According to HSE06 ΔSCF on r²SCAN+rVV10 geometries, a Hf atom (bonded to 4 N, and to O and N of the surface) of intact adsorbed Hf(NMe2)4 on aminated monoclinic HfO2(001), with 3.8 bridging NH2 and 3.8 bridging OH per nm² (coverage 0.95 per nm²) (remark: its lab check passed, but had no case like this; the surface is metastable, as it has a lower form; at best metastable, as a reacted form is lower; less sure for a transition metal in a compound) has a Hf 4f7/2 core-level shift with respect to the substrate line of -0.87 eV.